Computed values

[DFT-r2SCAN] TaBaKO4 [I4mm, tetragonal]: atomic volume = 15.6 Å3/atom
[DFT-r2SCAN] Ti4Mn3Cu [Pmmm]: V_zz at the Cu nucleus = -0.95 ×10²¹ V/m², asymmetry parameter of the electric field gradient at Cu = 0.17, Cu NQCC (absolute value) = 5.06 MHz, Cu NQR frequency ν_NQR (highest line) = 2.54 MHz